Calculated properties

crystal & space group & functional & result \\
\hline
marcasite-type RuN2(1 2 0) slab & - & DFT (r2SCAN) & surface formation energy 1.41 J m-2 \\
cubic CaSiO3 perovskite & Pm-3m, No. 221 & GW (G₀W₀@r2SCAN) & computed energy gap 7.12 eV \\
Zn2SiSe4 & I-4 & hybrid DFT (HSE06) & computed smallest valence-to-conduction band separation at the same k-point 2.77 eV; computed electronic band gap E_g with SOC included 2.63 eV; theoretical density 4.78 g/cm^3; formation energy ΔE_cp relative to the most competing phases 38 meV/atom \\
Lu4GeSe3 & I4/mmm & DFT (r2SCAN) & bulk modulus B 85 GPa \\